Simulation summary

amorphous HfO2 at zero adsorbate coverage, top Hf atom (originally bonded to 5 O) carrying 1 CH3COO (the surface has 1 H on its O atoms), lateral cell area of 1.19 nm² by r2SCAN+rVV10 (remark: one patch of a glass that a learned potential made) → Bader charge of the Hf atom 2.74 e, total Bader charge on the ligands -0.75 e, Δz of the Hf atom (positive outward) 0.15 Å, length of the shortest bond between Hf and a surface atom 2.00 Å, number of remaining Hf–surface bonds 5
surface-fluorinated monoclinic HfO2(-111) (F coverage: 18.3 atoms/nm²), top Hf atom (originally bonded to already come out onto the surface, 6.3 Å from its site, and has 6 F) carrying 1 Br (the surface has 1 F fewer), rebuilt surface geometry, in-plane cell area 1.31 nm² by r2SCAN+rVV10 (remark: the surface has many rebuilt forms, and lower ones may exist; the surface is metastable, as it has a lower form) → Bader charge of the Hf atom 2.74 e, Δz of the Hf atom (positive outward) -0.01 Å, length of the shortest bond between Hf and a surface atom 2.19 Å, number of remaining Hf–surface bonds 3
amorphous-phase HfF4, top Hf atom (originally bonded to 6 F) carrying 2 NMe2 (the surface has 2 F fewer), lateral cell area of 1.39 nm² by r2SCAN+rVV10 (remark: one site of one small amorphous model) → Bader charge of the Hf atom 2.62 e, total Bader charge on the ligands -0.95 e, Δz of the Hf atom (positive outward) 0.14 Å, length of the shortest bond between Hf and a surface atom 2.11 Å, number of remaining Hf–surface bonds 4
(100) HfF4 with one additional HfF4 unit, added Hf atom (originally bonded to 6 F) carrying 1 C2H5 (the surface has 1 F fewer), lateral cell area of 1.52 nm² by r2SCAN+rVV10 → Bader charge of the Hf atom 2.71 e, total Bader charge on the ligands -0.44 e, Δz of the Hf atom (positive outward) -0.01 Å, length of the shortest bond between Hf and a surface atom 2.05 Å, number of remaining Hf–surface bonds 4